ordered Mg0.2Cd0.8Se (I-4, No. 82), (100) facet, 14.4 Å film
functional: r²SCAN+D3(BJ)
remark: doubtful: it includes the strain energy of another functional's geometry
surface energy: 0.80 J/m2

Fe2Co2Ge, (0001) film, about 12 Å thick (on the ordered crystal's own axes), with Ru for the outermost Fe
functional: r2SCAN
density of states within about 0.2 eV of the Fermi level: 0.481 states/eV per atom
spin polarisation near the Fermi level: -19.39 %
largest spin moment on one atom: 2.870 μB